[r2SCAN+rVV10] distorted form of the adsorbate-free c-TaN(100) surface, surface Ta atom (bonded to 5 N, and to S of the adsorbate; 0.7 Å below the adsorbate-free surface's top heavy atom) beside intact adsorbed H2S, surface coverage 0.65 nm⁻² (remark: the thin slab distorts; the surface is metastable, as it has a lower form; at best metastable, as a reacted form is lower): d_min(Ta–N) = 2.20 Å, max. Ta-N bond distance = 2.27 Å, bond length between surface Ta and adsorbate S = 2.63 Å